Q: What does DFT-HSE06 give for CeY3S6 in No. 11?
A: The computed minimum vertical gap between the valence and conduction bands is 1.88 eV.

Q: What does r²SCAN+U give for Cu2FeF9 in No. 164?
A: The computed minimum vertical gap between the valence and conduction bands is 1.80 eV.

Q: What does DFT-HSE06 give for Bi7Ru3O18 in No. 8?
A: The computed minimum vertical gap between the valence and conduction bands is 1.49 eV.

Q: What does r²SCAN+rVV10 give for C7H12Cl3NO4S in No. 2?
A: The computed minimum vertical gap between the valence and conduction bands is 2.89 eV.